Simulation summary

Compound; Case; Method; Remark; E_b (positive if bound) vs. H_i at a depth of 7.0 Å in Ge, at E_F = E_v(Ge) [eV]; Binding energy E_b vs. H_i located 7.0 Å into the Ge (E_F at mid-gap of Ge, positive = bound) [eV]; Binding energy relative to interstitial H at a depth of 7.0 Å in the Ge (positive if bound) with the Fermi level at the Ge conduction band minimum [eV]
Si dangling bond (backed by two O and one Ge) with added H near the interface of SiO2 on Ge(001); at a depth of 1.1 Å in amorphous SiO₂ from interface 2; r²SCAN; "one site in one model; a lower structure may be missing; the same calculation in HSE06 missed its lab check"; 1.79; 2.05; 2.16